Simulation summary

When ZrTiPd (space group P4/nmm) is calculated with HSE06 hybrid DFT, the elastic stiffness constant C$_{33}$ is 170.2 GPa, the elastic stiffness constant C$_{44}$ is 69.76 GPa, the polycrystalline Poisson's ratio ν (Hill average) is 0.323, the longitudinal sound velocity v$_{l}$ (polycrystalline) is 5.330 km s⁻¹, the transverse elastic wave velocity in the polycrystal is 2.724 km s⁻¹ and the Debye temperature derived from elastic moduli is 347.3 K.

When RhPt2Ga2 (space group P-3m1) is calculated with HSE06 hybrid DFT, the elastic stiffness constant C$_{33}$ is 286.9 GPa, the elastic stiffness constant C$_{44}$ is 66.52 GPa, the polycrystalline Poisson's ratio ν (Hill average) is 0.332, the longitudinal sound velocity v$_{l}$ (polycrystalline) is 4.524 km s⁻¹, the transverse elastic wave velocity in the polycrystal is 2.268 km s⁻¹ and the Debye temperature derived from elastic moduli is 304.6 K.

We ran DFT (PBEsol) on CsKCd$_{2}$As$_{2}$ (cesium potassium cadmium arsenide) (space group P4mm) and found that its elastic stiffness constant C$_{33}$ is 24.21 GPa, its elastic stiffness constant C$_{44}$ is 8.61 GPa, its polycrystalline Poisson's ratio ν (Hill average) is 0.248, its longitudinal sound velocity v$_{l}$ (polycrystalline) is 2.783 km s⁻¹, its transverse elastic wave velocity in the polycrystal is 1.611 km s⁻¹ and its Debye temperature derived from elastic moduli is 172.6 K.

We ran DFT (PBEsol) on intermetallic NbCuAl (space group P6$_{3}$/mmc) and found that its elastic stiffness constant C$_{33}$ is 261.8 GPa, its elastic stiffness constant C$_{44}$ is 108.5 GPa, its direction-averaged Drude plasma frequency is 3.057 eV, its bare in-plane plasma frequency ω$_{p}$,ab is 1.960 eV, its unscreened plasma frequency along c is 4.511 eV and its bulk resistivity × MFP, directional mean is 20.37 10⁻¹⁶ Ω m².

When intermetallic La$_{2}$Rh$_{3}$Au (space group R$\bar{3}$m) is calculated with DFT (PBEsol), the elastic stiffness constant C$_{33}$ is 230.6 GPa, the elastic stiffness constant C$_{44}$ is 40.77 GPa, the direction-averaged Drude plasma frequency is 3.650 eV, the bare in-plane plasma frequency ω$_{p}$,ab is 3.671 eV, the unscreened plasma frequency along c is 3.607 eV and the bulk resistivity × MFP, directional mean is 14.93 10⁻¹⁶ Ω m².

When intermetallic Rh$_{4}$GaAl$_{3}$ (space group P4/mmm) is calculated with DFT (PBEsol), the elastic stiffness constant C$_{33}$ is 321.5 GPa, the elastic stiffness constant C$_{44}$ is 115.8 GPa, the polycrystalline Poisson's ratio ν (Hill average) is 0.296, the longitudinal sound velocity v$_{l}$ (polycrystalline) is 6.278 km s⁻¹, the transverse elastic wave velocity in the polycrystal is 3.379 km s⁻¹ and the Debye temperature derived from elastic moduli is 475.4 K.

When intermetallic Ti$_{3}$Cu$_{2}$Al (space group P4/mmm) is calculated with DFT (PBEsol), the elastic stiffness constant C$_{33}$ is 190.5 GPa, the elastic stiffness constant C$_{44}$ is 95.93 GPa, the direction-averaged Drude plasma frequency is 4.410 eV, the bare in-plane plasma frequency ω$_{p}$,ab is 4.823 eV, the unscreened plasma frequency along c is 3.438 eV and the bulk resistivity × MFP, directional mean is 9.421 10⁻¹⁶ Ω m².

We ran DFT-LDA on In2SSe2 (space group R-3m) and found that its elastic stiffness constant C$_{33}$ is 42.74 GPa, its elastic stiffness constant C$_{44}$ is 14.41 GPa and its polycrystalline Poisson's ratio ν (Hill average) is 0.291.

We ran DFT (PBEsol) on tetragonal LaO$_{4}$V and found that its elastic stiffness constant C$_{33}$ is 297.2 GPa, its elastic stiffness constant C$_{44}$ is 34.35 GPa, its polycrystalline Poisson's ratio ν (Hill average) is 0.364, its longitudinal sound velocity v$_{l}$ (polycrystalline) is 5.883 km s⁻¹, its transverse elastic wave velocity in the polycrystal is 2.720 km s⁻¹ and its Debye temperature derived from elastic moduli is 370.5 K.

When NaAgPtCl$_{6}$ (sodium silver platinum chloride) (space group P312) is calculated with DFT (PBEsol), the elastic stiffness constant C$_{33}$ is 21.78 GPa, the elastic stiffness constant C$_{44}$ is 3.83 GPa, the polycrystalline Poisson's ratio ν (Hill average) is 0.385, the longitudinal sound velocity v$_{l}$ (polycrystalline) is 2.538 km s⁻¹, the transverse elastic wave velocity in the polycrystal is 1.096 km s⁻¹ and the Debye temperature derived from elastic moduli is 126.3 K.

When Pb4Ge3Sn (space group P3m1) is calculated with DFT-LDA, the elastic stiffness constant C$_{33}$ is 80.83 GPa, the elastic stiffness constant C$_{44}$ is 17.83 GPa, the polycrystalline Poisson's ratio ν (Hill average) is 0.314, the longitudinal sound velocity v$_{l}$ (polycrystalline) is 2.947 km s⁻¹, the transverse elastic wave velocity in the polycrystal is 1.534 km s⁻¹ and the Debye temperature derived from elastic moduli is 163.2 K.

We ran optPBE-vdW on ZrGeO4 (space group I41/amd) and found that its elastic stiffness constant C$_{33}$ is 397.9 GPa, its elastic stiffness constant C$_{44}$ is 82.55 GPa, its polycrystalline Poisson's ratio ν (Hill average) is 0.313, its longitudinal sound velocity v$_{l}$ (polycrystalline) is 7.583 km s⁻¹, its transverse elastic wave velocity in the polycrystal is 3.959 km s⁻¹ and its Debye temperature derived from elastic moduli is 573.8 K.

When CaZnGa (space group P63/mmc) is calculated with HSE06 hybrid DFT, the elastic stiffness constant C$_{33}$ is 46.07 GPa, the elastic stiffness constant C$_{44}$ is 35.36 GPa, the polycrystalline Poisson's ratio ν (Hill average) is 0.175, the longitudinal sound velocity v$_{l}$ (polycrystalline) is 4.636 km s⁻¹, the transverse elastic wave velocity in the polycrystal is 2.909 km s⁻¹ and the Debye temperature derived from elastic moduli is 341.5 K.

When Ru$_{2}$Ge (ruthenium germanide) (space group P$\bar{6}$2m) is calculated with DFT (PBEsol), the elastic stiffness constant C$_{33}$ is 358.8 GPa, the elastic stiffness constant C$_{44}$ is 120.0 GPa, the polycrystalline Poisson's ratio ν (Hill average) is 0.345, the longitudinal sound velocity v$_{l}$ (polycrystalline) is 5.798 km s⁻¹, the transverse elastic wave velocity in the polycrystal is 2.818 km s⁻¹ and the Debye temperature derived from elastic moduli is 390.4 K.

We ran HSE06 hybrid DFT on intermetallic TaIn$_{3}$ (space group I4/mmm) and found that its elastic stiffness constant C$_{33}$ is 197.5 GPa, its elastic stiffness constant C$_{44}$ is 51.14 GPa, its polycrystalline Poisson's ratio ν (Hill average) is 0.270, its longitudinal sound velocity v$_{l}$ (polycrystalline) is 4.189 km s⁻¹, its transverse elastic wave velocity in the polycrystal is 2.351 km s⁻¹ and its Debye temperature derived from elastic moduli is 284.0 K.

When Ir3PtAl4 (space group P4/mmm) is calculated with DFT (PBEsol), the elastic stiffness constant C$_{33}$ is 269.1 GPa, the elastic stiffness constant C$_{44}$ is 114.4 GPa, the polycrystalline Poisson's ratio ν (Hill average) is 0.310, the longitudinal sound velocity v$_{l}$ (polycrystalline) is 5.228 km s⁻¹, the transverse elastic wave velocity in the polycrystal is 2.741 km s⁻¹ and the Debye temperature derived from elastic moduli is 381.9 K.

We ran DFT (PBEsol) on Li2InGaSe4 (space group I-42m) and found that its elastic stiffness constant C$_{33}$ is 47.06 GPa, its elastic stiffness constant C$_{44}$ is 16.46 GPa, its polycrystalline Poisson's ratio ν (Hill average) is 0.322, its longitudinal sound velocity v$_{l}$ (polycrystalline) is 3.645 km s⁻¹, its transverse elastic wave velocity in the polycrystal is 1.866 km s⁻¹ and its Debye temperature derived from elastic moduli is 215.4 K.

We ran DFT (PBEsol) on intermetallic Ti$_{3}$Fe$_{2}$Zn (space group P4/mmm) and found that its elastic stiffness constant C$_{33}$ is 229.9 GPa, its elastic stiffness constant C$_{44}$ is 74.72 GPa, its polycrystalline Poisson's ratio ν (Hill average) is 0.305, its longitudinal sound velocity v$_{l}$ (polycrystalline) is 6.431 km s⁻¹, its transverse elastic wave velocity in the polycrystal is 3.408 km s⁻¹ and its Debye temperature derived from elastic moduli is 479.4 K.

When intermetallic Ta$_{3}$VMo$_{2}$ (space group P4/mmm) is calculated with DFT (PBEsol), the elastic stiffness constant C$_{33}$ is 344.9 GPa, the elastic stiffness constant C$_{44}$ is 53.48 GPa, the direction-averaged Drude plasma frequency is 7.028 eV, the bare in-plane plasma frequency ω$_{p}$,ab is 7.435 eV, the unscreened plasma frequency along c is 6.133 eV and the bulk resistivity × MFP, directional mean is 5.933 10⁻¹⁶ Ω m².

We ran DFT (PBEsol) on CaLu$_{2}$SnO$_{6}$ (calcium lutetium tin oxide) (space group R3) and found that its elastic stiffness constant C$_{33}$ is 189.0 GPa, its elastic stiffness constant C$_{44}$ is 66.57 GPa, its polycrystalline Poisson's ratio ν (Hill average) is 0.306, its longitudinal sound velocity v$_{l}$ (polycrystalline) is 5.541 km s⁻¹, its transverse elastic wave velocity in the polycrystal is 2.929 km s⁻¹ and its Debye temperature derived from elastic moduli is 410.9 K.

We ran DFT (PBEsol) on C$_{3}$Ge$_{7}$Si$_{4}$ (space group R3m) and found that its elastic stiffness constant C$_{33}$ is 245.6 GPa, its elastic stiffness constant C$_{44}$ is 59.21 GPa, its polycrystalline Poisson's ratio ν (Hill average) is 0.233, its Vickers hardness (empirical model) is 9.637 GPa, its longitudinal sound velocity v$_{l}$ (polycrystalline) is 6.348 km s⁻¹ and its transverse elastic wave velocity in the polycrystal is 3.747 km s⁻¹.

When FePdPt2 (space group P4/mmm) is calculated with HSE06 hybrid DFT, the elastic stiffness constant C$_{33}$ is 308.6 GPa, the elastic stiffness constant C$_{44}$ is 115.4 GPa, the highest spin magnetic moment among all atomic sites is 3.835 Bohr magnetons, the polycrystalline Poisson's ratio ν (Hill average) is 0.320, the longitudinal sound velocity v$_{l}$ (polycrystalline) is 4.723 km s⁻¹ and the transverse elastic wave velocity in the polycrystal is 2.429 km s⁻¹.

We ran DFT (PBEsol) on rhombohedral CsKLuInCl₆ (space group R3) and found that its elastic stiffness constant C$_{33}$ is 17.71 GPa, its elastic stiffness constant C$_{44}$ is 4.93 GPa, its polycrystalline Poisson's ratio ν (Hill average) is 0.377, its longitudinal sound velocity v$_{l}$ (polycrystalline) is 2.587 km s⁻¹, its transverse elastic wave velocity in the polycrystal is 1.149 km s⁻¹ and its Debye temperature derived from elastic moduli is 121.1 K.

We ran DFT (PBEsol) on Y3Sb2Te (space group P-3m1) and found that its elastic stiffness constant C$_{33}$ is 95.36 GPa, its elastic stiffness constant C$_{44}$ is 57.16 GPa, its direction-averaged Drude plasma frequency is 3.847 eV, its bare in-plane plasma frequency ω$_{p}$,ab is 3.976 eV, its unscreened plasma frequency along c is 3.574 eV and its bulk resistivity × MFP, directional mean is 24.89 10⁻¹⁶ Ω m².

We ran DFT (PBEsol) on Cs5AuO2Se (space group P4/mmm) and found that its elastic stiffness constant C$_{33}$ is 52.66 GPa, its elastic stiffness constant C$_{44}$ is 5.09 GPa, its polycrystalline Poisson's ratio ν (Hill average) is 0.332, its longitudinal sound velocity v$_{l}$ (polycrystalline) is 2.577 km s⁻¹, its transverse elastic wave velocity in the polycrystal is 1.292 km s⁻¹ and its Debye temperature derived from elastic moduli is 130.3 K.

When intermetallic AgIrCu (space group P4/nmm) is calculated with DFT (PBEsol), the elastic stiffness constant C$_{33}$ is 218.8 GPa, the elastic stiffness constant C$_{44}$ is 85.49 GPa, the direction-averaged Drude plasma frequency is 6.077 eV, the bare in-plane plasma frequency ω$_{p}$,ab is 7.064 eV, the unscreened plasma frequency along c is 3.315 eV and the bulk resistivity × MFP, directional mean is 7.826 10⁻¹⁶ Ω m².

We ran PBEsol0 on CsTl$_{2}$I$_{3}$ (cesium thallium iodide) (space group P$\bar{3}$m1) and found that its elastic stiffness constant C$_{33}$ is 18.75 GPa, its elastic stiffness constant C$_{44}$ is 12.02 GPa, its polycrystalline Poisson's ratio ν (Hill average) is 0.322, its longitudinal sound velocity v$_{l}$ (polycrystalline) is 2.024 km s⁻¹, its transverse elastic wave velocity in the polycrystal is 1.038 km s⁻¹ and its Debye temperature derived from elastic moduli is 96.65 K.

We ran DFT (PBEsol) on Ba$_{2}$ScTaO$_{6}$ (barium scandium tantalum oxide) (space group P4/mmm) and found that its elastic stiffness constant C$_{33}$ is 331.3 GPa, its elastic stiffness constant C$_{44}$ is 96.61 GPa, its polycrystalline Poisson's ratio ν (Hill average) is 0.240, its longitudinal sound velocity v$_{l}$ (polycrystalline) is 6.382 km s⁻¹, its transverse elastic wave velocity in the polycrystal is 3.735 km s⁻¹ and its Debye temperature derived from elastic moduli is 514.3 K.

We ran DFT (PBEsol) on intermetallic SrMgAgSn$_{2}$ (space group I$\bar{4}$m2) and found that its elastic stiffness constant C$_{33}$ is 96.22 GPa, its elastic stiffness constant C$_{44}$ is 25.77 GPa, its polycrystalline Poisson's ratio ν (Hill average) is 0.286, its longitudinal sound velocity v$_{l}$ (polycrystalline) is 3.760 km s⁻¹, its transverse elastic wave velocity in the polycrystal is 2.059 km s⁻¹ and its Debye temperature derived from elastic moduli is 231.5 K.

We ran DFT (PBEsol) on intermetallic Mg$_{4}$AuSn (space group I422) and found that its elastic stiffness constant C$_{33}$ is 71.13 GPa, its elastic stiffness constant C$_{44}$ is 9.19 GPa, its polycrystalline Poisson's ratio ν (Hill average) is 0.408, its longitudinal sound velocity v$_{l}$ (polycrystalline) is 3.586 km s⁻¹, its transverse elastic wave velocity in the polycrystal is 1.414 km s⁻¹ and its Debye temperature derived from elastic moduli is 170.8 K.

We ran DFT (PBEsol) on intermetallic ScRhCu$_{2}$ (space group P4/mmm) and found that its elastic stiffness constant C$_{33}$ is 210.5 GPa, its elastic stiffness constant C$_{44}$ is 96.63 GPa, its direction-averaged Drude plasma frequency is 3.293 eV, its bare in-plane plasma frequency ω$_{p}$,ab is 3.383 eV, its unscreened plasma frequency along c is 3.105 eV and its bulk resistivity × MFP, directional mean is 28.06 10⁻¹⁶ Ω m².

We ran DFT (PBEsol) on Ga$_{5}$P$_{3}$Sb$_{2}$ (space group I$\bar{4}$m2) and found that its elastic stiffness constant C$_{33}$ is 108.2 GPa, its elastic stiffness constant C$_{44}$ is 49.61 GPa, its polycrystalline Poisson's ratio ν (Hill average) is 0.250, its Vickers hardness (empirical model) is 6.220 GPa, its longitudinal sound velocity v$_{l}$ (polycrystalline) is 5.021 km s⁻¹ and its transverse elastic wave velocity in the polycrystal is 2.899 km s⁻¹.